crystal	symmetry	case	functional	remark	result
monoclinic BiMgVO5	No. 14	vanadium antisite on the magnesium site, optimal growth conditions for forming the defect	r2SCAN with HSE06 band edges	further charges may be stable	energy of formation for net charge +3 with the electron chemical potential at the VBM -5.85 eV; energy of formation for net charge +2 with the electron chemical potential at the VBM -4.55 eV; energy of formation for net charge +1 with the electron chemical potential at the VBM -2.52 eV; energy of formation for net charge 0 with the electron chemical potential at the VBM 0.68 eV
monoclinic ordered AgGaSe1.5S0.5	No. 5	manganese substitutional on gallium, optimal growth conditions for forming the defect	r2SCAN with HSE06 band edges	further charges may be stable	energy of formation for net charge -1 with the electron chemical potential at the VBM 1.20 eV
tetragonal ordered BeTe0.5Se0.5	No. 122	interstitial tellurium, optimal growth conditions for forming the defect	r2SCAN with HSE06 band edges	-	energy of formation for net charge 0 with the electron chemical potential at the VBM 4.06 eV; energy of formation for net charge -2 with the electron chemical potential at the VBM 9.46 eV
cubic ordered Ga0.875Al0.125P	No. 216	interstitial gallium, optimal growth conditions for forming the defect	r2SCAN with HSE06 band edges	further charges may be stable	energy of formation for net charge +3 with the electron chemical potential at the VBM 0.86 eV
rutile SnO2	No. 136	titanium interstitial, optimal growth conditions for forming the defect	r2SCAN with HSE06 band edges	further charges may be stable	energy of formation for net charge +4 with the electron chemical potential at the VBM -5.88 eV; energy of formation for net charge +3 with the electron chemical potential at the VBM -3.75 eV
monoclinic Mg2ZnS3	No. 9	zinc antisite on the sulfur site, Wyckoff 4a (0.38, 0.08, 0.13), at the chemical potential limit that most favors the defect	r2SCAN with HSE06 band edges	further charges may be stable	energy of formation for net charge +4 with the electron chemical potential at the VBM -2.10 eV
theta-Al2O3	-	vanadium substitutional on aluminum, Wyckoff position 4i (0.34, 0, 0.18), at the chemical potential limit that most favours the defect	r2SCAN with HSE06 band edges	further charges may be stable	energy of formation for net charge +2 with the electron chemical potential at the VBM -3.25 eV; energy of formation for net charge +1 with the electron chemical potential at the VBM -2.25 eV; energy of formation for net charge 0 with the electron chemical potential at the VBM 0.33 eV; energy of formation for net charge -1 with the electron chemical potential at the VBM 5.16 eV
trigonal In2TeO6	No. 150	chlorine substitutional on oxygen, at (0.22, 0.46, 0.71), Wyckoff 6g, synthesis conditions most conducive to this defect	r2SCAN with HSE06 band edges	further charges may be stable	energy of formation for net charge +1 with the electron chemical potential at the VBM -0.56 eV
tetragonal scheelite BiVO4	I41/a	Bi on V's site, in the growth that favours it most	r2SCAN with HSE06 band edges	further charges may be stable	energy of formation for net charge 0 with the electron chemical potential at the VBM 1.96 eV; energy of formation for net charge -1 with the electron chemical potential at the VBM 3.69 eV; energy of formation for net charge -2 with the electron chemical potential at the VBM 5.24 eV
trigonal CaTiTeO6	No. 149	titanium antisite on the tellurium site, optimal growth conditions for forming the defect	r2SCAN with HSE06 band edges	further charges may be stable	energy of formation for net charge 0 with the electron chemical potential at the VBM 3.38 eV; energy of formation for net charge -1 with the electron chemical potential at the VBM 4.70 eV; energy of formation for net charge -2 with the electron chemical potential at the VBM 6.63 eV
orthorhombic ordered Ba0.25Sr0.75O	No. 65	lanthanum substitutional on barium, optimal growth conditions for forming the defect	r2SCAN with HSE06 band edges	further charges may be stable	energy of formation for net charge +1 with the electron chemical potential at the VBM -3.73 eV; energy of formation for net charge 0 with the electron chemical potential at the VBM 0.43 eV
monoclinic Ba2BiSbO6	-	hydrogen interstitial, optimal growth conditions for forming the defect	r2SCAN with HSE06 band edges	-	energy of formation for net charge +1 with the electron chemical potential at the VBM -0.38 eV